Within DFT (PBE), a (001) slab of rocksalt NaF [Fm$\bar{3}$m] (t$_{film}$ = 6.8 Å) is found to have an E$_{vac}$ − E$_{VBM}$ of 6.77 eV.